DFT results

* CaZrO in P4/nmm: DFT (r2SCAN) average volume per atom 17.5 Å³ per atom
* cubic MnPdSb6 in Pn-3, double counting: fixed, kelvin: 600: PBEsol+DMFT at 600 K with a fixed double counting magnetic-ion contribution to the states at the poorer edge of the DMFT gap (0 if there is no gap or a wide band sets it) 0.00 %
* monoclinic NiTi2Te5 in C2/m: r2SCAN+rVV10 average volume per atom 26.5 Å³ per atom
* WNi2B2 in C2/m: DFT (PBEsol) density ρ 11.32 g/cm3, formation energy ΔEcp relative to the most competing phases 83 meV/atom, DOS at the Fermi level 0.45 per eV per atom
* trigonal BiScIrO6 in P321: r2SCAN+rVV10 formation energy per atom -1.75 eV atom⁻¹
* V6ZnIn in P4/mmm, (112) surface: DFT (r2SCAN) specific surface energy 2.00 J/m2
* rhombohedral ZrFe3 in R3m: DFT (r2SCAN) average volume per atom 14.2 Å³ per atom
* LiMnAs in P4/nmm: DFT (r2SCAN) formation energy per atom -0.71 eV atom⁻¹
* ZrMnPd6 in P4/mmm, (111) surface: DFT (r2SCAN) work function Φ 4.44 eV
* Si2B2O7 in C2/m: hybrid DFT (HSE06) computed smallest direct band-gap energy Eg,dir 7.25 eV
* triclinic Cu2Sn2O5 in P1: r2SCAN+rVV10 average volume per atom 11.6 Å³ per atom
* tetragonal MnSbO4 in I41md: r2SCAN+U (remark: the magnetic order is undecided) magnetic moment 0.67 μB/atom
* monoclinic Cs4LiInSn3 in Cc, start: r²SCAN: G₀W₀@r2SCAN minimum over k of Ec(k) − Ev(k) in r2SCAN-based G0W0 1.54 eV, offset of the smallest direct gap above the band gap in G0W0 starting from r2SCAN 0.00 eV
* orthorhombic CuGaCrO4 in Imma: r2SCAN+U computed band gap 1.83 eV
* orthorhombic Hf2TiO5 in Cmcm, ISPIN = 1: r2SCAN+U density ρ 7.46 g/cm3
* Y4B in Cmcm: DFT (r2SCAN) density ρ 4.44 g/cm3, formation energy ΔEcp relative to the most competing phases 22 meV/atom, atomization energy per atom 4.70 eV atom⁻¹, DOS at the Fermi level 0.69 per eV per atom